Computed values

Ni3Sr [#166] was studied in SevenNet-l3i5 (machine-learned potential), where its incompressibility equals 90 GPa.
Ni4GdAs2 [#136] was studied in SevenNet-l3i5 (machine-learned potential), where its incompressibility equals 145 GPa.
AlCuNiZr [#187] was studied in EAM (force field), where its incompressibility equals 106 GPa.
CaBaP2 [#187] was studied in MACE-MPA-0 (machine-learned potential), where its incompressibility equals 48 GPa.
HgBe3TeS3 [#160] was studied in HSE06 hybrid DFT, where its incompressibility equals 73 GPa.
Ag2Mg4CaSr [#25] was studied in PET-OMat-S (machine-learned potential), where its incompressibility equals 34 GPa.
CaSr4Ba7 [#164] was studied in DFT (PBEsol), where its incompressibility equals 11 GPa.
CuAg2Co5 [#156] was studied in MACE-MPA-0 (machine-learned potential), where its incompressibility equals 141 GPa.
Within MACE-MPA-0 (machine-learned potential), Au4W [#87] is found to have an incompressibility of 176 GPa.
Within r2SCAN meta-GGA, CrTaGe [#189] is found to have an incompressibility of 224 GPa.
Within PET-OMAD-S (machine-learned potential), Sc3LuCS3 [#38] is found to have an incompressibility of 108 GPa.
Pt2Ta [#62] was studied in SevenNet-0 (machine-learned potential), where its incompressibility equals 231 GPa.
Hg3CdSrBa [#160] was studied in PET-OMAD-S (machine-learned potential), where its incompressibility equals 34 GPa.
Within HSE06 hybrid DFT, MgY2CoC [P4/mmm] is found to have an incompressibility of 96 GPa.
Within GFN1-xTB (tight binding), Al5Ga2P5As2 [#8] is found to have an incompressibility of 67 GPa.
Hg2Zn3Se2Te3 [#8] was studied in Stillinger-Weber (force field), where its incompressibility equals 55 GPa.